Computed values

crystal; case; functional; d_Ge–Si (newly formed bond, final state) [Å]; d_Ge–H (newly formed bond, final state) [Å]
H-terminated Si(110); "reaction GeH3SiH3(g) + H* → GeH3* + SiH4(g) (exchange with a surface group; the molecule's Ge atom gives one of its own H atoms to the leaving group, and takes the surface's) at a surface Si atom, 1.25 nm² cell"; r²SCAN+rVV10; 2.39; 1.52